DFT results

[DFT-r2SCAN] N at a Σ3(110) twist GB in bcc W, best interstitial site found, one segregated atom per 0.85 nm² of boundary plane (remark: this method missed its lab check): energy change on moving the solute from an interstitial site in bulk W to the segregation site = -1.71 eV